Calculated properties

r2SCAN+rVV10 gives one Sc atom on free-standing monolayer h-BN with a single B vacancy whose 3 rim atoms are replaced by O (remark: this method missed its lab check) a binding energy (at its deepest site, against the free atom, positive if bound) of 1.43 eV, an energy relative to the free atom (at the transition state for passing through) of 0.46 eV, an energy relative to bulk Sc (at its deepest site) of 2.77 eV, an energy relative to bulk Sc (at the transition state for passing through) of 4.66 eV, an energy relative to an adatom on the pristine sheet (at its deepest site) of -0.78 eV and an energy relative to an adatom on the pristine sheet (at the transition state for passing through) of 1.11 eV.

ωB97M-V//ωB97X-D3(BJ) predicts that gaseous SnCl3(OSiMe3) (name: trichloro(trimethylsiloxo)tin) has a C 2p share of the orbital emptied by vertical ionization of 52 %, a O 2p share of the orbital emptied by vertical ionization of 27 %, a Si 3p share of the orbital emptied by vertical ionization of 7 %, a H 1s share of the orbital emptied by vertical ionization of 5 % and a root-mean-square radius of the orbital emptied by vertical ionization of 2.0 Å.

CCSD(T)//ωB97X-D3(BJ) predicts that dissociative electron capture by gaseous WSCl3 to give WCl3⁻ and atomic sulfur (remark: not checked against measurements; a large triples correction) has a thermochemical threshold energy at 0 K of 3.09 eV.

r2SCAN with HSE06 band edges gives a Gd-for-Hf substitution (Gd_Hf) in ordered Hf0.5Zr0.5O2 (space group P-1) (alloy with an ordered atomic arrangement) (remark: a further charge may be stable; this method missed its lab check) an only stable charge of -1 e.

rev-vdW-DF2 gives a bilayer of WSSe (S-W-Se from the bottom) on MoSSe (Se-Mo-S from the bottom) in AbA BcB stacking (site order bottom to top, uppercase = anion, coherently strained layers) (remark: not checked against measurements) a calculated band gap of 0.90 eV.

harmonic transition-state theory on optB88-vdW//rev-vdW-DF2 predicts that CH3C(C)NCCHN* → CH3C(C)NC* + HCN* on Al/Co-terminated CoAl(110) (remark: the same calculation in rev-vdW-DF2 missed its lab check on barriers) has a log10 of the forward rate constant in s⁻¹ (200 °C) of -0.2, a log10 of the forward rate constant in s⁻¹ (300 °C) of 2.2 and a log10 of the forward rate constant in s⁻¹ (400 °C) of 3.9.

HSE06 predicts that AlSb (aluminum antimonide) (space group F-43m) has a distance from Al to Sb (the 4 nearest Sb) of 2.66 Å and a stretching force constant between Al and Sb (the 4 nearest Sb) of 5.2 eV/Å².

r2SCAN + transition-state theory with r2SCAN vibrations gives the Al adatom on Al3Hf(112) (D022 structure, Al-terminated) (lowest-energy surface reconstruction found within the (1×1) cell) (remark: this method missed its lab check on pure metals' adatoms; uses lower magnetic states in which it wasn't relaxed) a log10 of the defect's own diffusion coefficient in cm²/s at 300 °C (across [11-1]) of -8.8, a log10 of the surface mass-transport diffusivity δD in cm³/s at 100 °C (across [11-1], stoichiometric crystal) of -27.5, a log10 of the surface mass-transport diffusivity δD in cm³/s at 300 °C (across [11-1], stoichiometric crystal) of -21.1 and a log10 of the surface mass-transport diffusivity δD in cm³/s at 400 °C (across [11-1], stoichiometric crystal) of -19.3.